crystal & system & method & remark & desorption energy of the gaseous product [eV] \\
\hline
dried amorphous SiO2, with strained, exposed Si and 1.4 free OH per nm² & reaction O-H* + Si2Cl6 → O-Si(SiCl3)Cl2* + HCl (first ligand exchange; SiCl3 = trichlorosilyl), 1.45 nm² cell & HSE06-D3(BJ)//r²SCAN+rVV10 with a ωB97M-V cluster correction & not checked against measurements; includes a rearrangement after desorption; one patch of a glass that a learned potential made & -0.25 \\